First-principles data

With DFT (r2SCAN), we obtain for Cu1 Te2 Y1 in #10 a lattice contribution to the thermal conductivity at room temperature, maximized over direction (Boltzmann equation, r2SCAN functional) of 2.38 W/m·K.